Q: What does r²SCAN give for MnTcF6 [P2/c, no. 13]?
A: The bulk elastic modulus is 23 GPa.

Q: What does r2SCAN+rVV10 give for Cd3SeS2 [Fdd2, no. 43]?
A: The bulk elastic modulus is 60 GPa.